According to B3LYP-D4/C-PCM, the first intermediate in the aqueous oxidation of the Ge-Si bond of GeHF2-SiH3 (a cluster model of SiGe) by H2O2 (3 further explicit waters, etchant at 1 mol/L, multistep oxidation; at this point: with the bond whole) has a Ge-Si distance (bond to the leaving group) of 2.740 Å.